Calculated properties

- Sn6H18F2N2Pd (space group C2/m), at 1.5 GPa: HSE06 calculated lowest direct bandgap 3.321 eV
- rhombohedral Hg4CdSe2Te3 (space group R3m): GAM atomic volume 36.5 A^3/atom
- tetragonal CdPt4PdSb (space group P4/mmm): PET-MAD-S 1.6 (machine-learned potential) lowest zone-center optical phonon frequency (negative if imaginary) 64.88 cm⁻¹
- MgCdTe2 (space group P1), Cm order with 58% unlike pairs: r²SCAN atomic volume 34.5 A^3/atom